Computed values

When CoGa2Zr6 (#189) is calculated with r2SCAN, the u_rms of Zr along c at 298 K is 0.085 Å, the rms displacement of Zr perpendicular to c at 298 K is 0.077 Å, the u_rms of Co along c at 298 K is 0.088 Å, the rms displacement of Co perpendicular to c at 298 K is 0.086 Å, the u_rms of Ga along c at 298 K is 0.115 Å and the rms displacement of Ga perpendicular to c at 298 K is 0.080 Å. We ran r2SCAN on MgO3Pd (#161) and found that its u_rms of Mg along c at 298 K is 0.070 Å, its rms displacement of Mg perpendicular to c at 298 K is 0.066 Å, its u_rms of Pd along c at 298 K is 0.050 Å, its rms displacement of Pd perpendicular to c at 298 K is 0.049 Å, its u_rms of O along c at 298 K is 0.069 Å and its rms displacement of O perpendicular to c at 298 K is 0.065 Å. We ran r²SCAN+rVV10 on Cl6Rb5Tl (#12) and found that its RMS atomic displacement (Rb, a axis, 298 K) is 0.167 Å, its root-mean-square displacement of rubidium atoms along b at 298 K is 0.168 Å, its u_rms of Rb along c at 298 K is 0.168 Å, its RMS atomic displacement (Tl, a axis, 298 K) is 0.175 Å, its root-mean-square displacement of thallium atoms along b at 298 K is 0.176 Å and its u_rms of Tl along c at 298 K is 0.175 Å. We ran r²SCAN+rVV10 on AuCsO (#139) and found that its u_rms of Cs along c at 298 K is 0.136 Å, its rms displacement of Cs perpendicular to c at 298 K is 0.142 Å, its u_rms of Au along c at 298 K is 0.134 Å, its rms displacement of Au perpendicular to c at 298 K is 0.119 Å, its u_rms of O along c at 298 K is 0.157 Å and its rms displacement of O perpendicular to c at 298 K is 0.127 Å. When F2Mn2OSe2Sr2 (#139) is calculated with r2SCAN, the u_rms of Sr along c at 298 K is 0.124 Å, the rms displacement of Sr perpendicular to c at 298 K is 0.089 Å, the u_rms of Mn along c at 298 K is 0.147 Å, the rms displacement of Mn perpendicular to c at 298 K is 0.094 Å, the u_rms of O along c at 298 K is 0.219 Å and the rms displacement of O perpendicular to c at 298 K is 0.078 Å. We ran r2SCAN on neighborite (sodium magnesium fluoride) and found that its RMS atomic displacement (Na, a axis, 298 K) is 0.113 Å, its root-mean-square displacement of sodium atoms along b at 298 K is 0.129 Å, its u_rms of Na along c at 298 K is 0.115 Å, its RMS atomic displacement (Mg, a axis, 298 K) is 0.076 Å, its root-mean-square displacement of magnesium atoms along b at 298 K is 0.076 Å and its u_rms of Mg along c at 298 K is 0.078 Å. We ran r2SCAN on O6SrTeTi (#163) and found that its u_rms of Sr along c at 298 K is 0.076 Å, its rms displacement of Sr perpendicular to c at 298 K is 0.098 Å, its u_rms of Ti along c at 298 K is 0.104 Å, its rms displacement of Ti perpendicular to c at 298 K is 0.070 Å, its u_rms of Te along c at 298 K is 0.077 Å and its rms displacement of Te perpendicular to c at 298 K is 0.065 Å. We ran r2SCAN on Rb2BaPt2(CN)8 (P4/mmm) and found that its u_rms of C along c at 298 K is 0.166 Å, its rms displacement of C perpendicular to c at 298 K is 0.146 Å, its u_rms of N along c at 298 K is 0.208 Å and its rms displacement of N perpendicular to c at 298 K is 0.183 Å. When Ag2Cs2HfS4 (#21) is calculated with r²SCAN+rVV10, the RMS atomic displacement (Cs, a axis, 298 K) is 0.170 Å, the root-mean-square displacement of cesium atoms along b at 298 K is 0.160 Å, the u_rms of Cs along c at 298 K is 0.147 Å, the RMS atomic displacement (Ag, a axis, 298 K) is 0.153 Å, the root-mean-square displacement of silver atoms along b at 298 K is 0.166 Å and the u_rms of Ag along c at 298 K is 0.150 Å. When delafossite copper gallium oxide (#166) is calculated with r2SCAN, the u_rms of Cu along c at 298 K is 0.059 Å, the rms displacement of Cu perpendicular to c at 298 K is 0.112 Å, the u_rms of Ga along c at 298 K is 0.071 Å, the rms displacement of Ga perpendicular to c at 298 K is 0.059 Å, the u_rms of O along c at 298 K is 0.063 Å and the rms displacement of O perpendicular to c at 298 K is 0.071 Å. We ran r²SCAN+rVV10 on BaSrTe4 (#125) and found that its u_rms of Ba along c at 298 K is 0.108 Å, its rms displacement of Ba perpendicular to c at 298 K is 0.122 Å, its u_rms of Sr along c at 298 K is 0.111 Å, its rms displacement of Sr perpendicular to c at 298 K is 0.123 Å, its u_rms of Te along c at 298 K is 0.126 Å and its rms displacement of Te perpendicular to c at 298 K is 0.122 Å. We ran r2SCAN on Li2CaGeO4 (lithium calcium germanate) (#121) and found that its u_rms of Li along c at 298 K is 0.114 Å, its rms displacement of Li perpendicular to c at 298 K is 0.095 Å, its u_rms of Ca along c at 298 K is 0.106 Å, its rms displacement of Ca perpendicular to c at 298 K is 0.080 Å, its u_rms of Ge along c at 298 K is 0.073 Å and its rms displacement of Ge perpendicular to c at 298 K is 0.062 Å. When Ba2CuO3 (#71) is calculated with r2SCAN, the RMS atomic displacement (Ba, a axis, 298 K) is 0.083 Å, the root-mean-square displacement of barium atoms along b at 298 K is 0.085 Å, the u_rms of Ba along c at 298 K is 0.082 Å, the RMS atomic displacement (Cu, a axis, 298 K) is 0.086 Å, the root-mean-square displacement of copper atoms along b at 298 K is 0.076 Å and the u_rms of Cu along c at 298 K is 0.075 Å. We ran r²SCAN+rVV10 on CdSe4Zn3 (#115) and found that its u_rms of Cd along c at 298 K is 0.124 Å, its rms displacement of Cd perpendicular to c at 298 K is 0.135 Å, its u_rms of Zn along c at 298 K is 0.117 Å, its rms displacement of Zn perpendicular to c at 298 K is 0.116 Å, its u_rms of Se along c at 298 K is 0.103 Å and its rms displacement of Se perpendicular to c at 298 K is 0.103 Å. When NaO6ScSi2 (#15) is calculated with r2SCAN, the RMS atomic displacement (Si, a axis, 298 K) is 0.062 Å, the root-mean-square displacement of silicon atoms along b at 298 K is 0.069 Å, the u_rms of Si along c at 298 K is 0.062 Å, the RMS atomic displacement (O, a axis, 298 K) is 0.080 Å, the root-mean-square displacement of oxygen atoms along b at 298 K is 0.088 Å and the u_rms of O along c at 298 K is 0.082 Å. We ran r2SCAN on Ba6Re2ON6 (R-3) and found that its u_rms of Ba along c at 298 K is 0.110 Å, its rms displacement of Ba perpendicular to c at 298 K is 0.101 Å, its u_rms of Re along c at 298 K is 0.088 Å, its rms displacement of Re perpendicular to c at 298 K is 0.077 Å, its u_rms of O along c at 298 K is 0.117 Å and its rms displacement of O perpendicular to c at 298 K is 0.111 Å.